First-principles data

non-polar orthorhombic (Pbcn) HfO2 with Si on 3.12% of the cation sites and Ti on 3.12% of the cation sites (stress-free, one quasi-random Hf30SiTiO64 cell) was studied in r2SCAN+rVV10, where its effective coordination number of Si equals 5.8, its mean bond length of Si equals 1.833 Å, its effective coordination number of Hf equals 5.8, its mean bond length of Hf equals 2.079 Å, its effective coordination number of Ti equals 5.7 and its mean bond length of Ti equals 1.966 Å.

Within r2SCAN+rVV10, rock salt-type Al₀.₆₇Sc₀.₃₃N:Zn,Si (2.08% Zn, 2.08% Si, relative to all cations) (fully relaxed Al₃₀Sc₁₆SiZnN₄₈ supercell, one special quasi-random structure) is found to have an effective coordination number of Si of 6.0, a mean bond length of Si of 1.970 Å, an effective coordination number of N of 5.7 and a mean bond length of N of 2.092 Å.

Within r2SCAN+rVV10, monoclinic Hf₀.₅Zr₀.₅O₂ (P21/c) alloyed with Si and Ce at 3.12% and 3.12% of the metal sites, respectively (fully relaxed Hf₁₅Zr₁₅SiCeO₆₄ supercell, one special quasi-random structure) is found to have an effective coordination number of Si of 4.0, a mean bond length of Si of 1.673 Å, an effective coordination number of Hf of 6.7, a mean bond length of Hf of 2.127 Å, an effective coordination number of Zr of 6.6 and a mean bond length of Zr of 2.134 Å.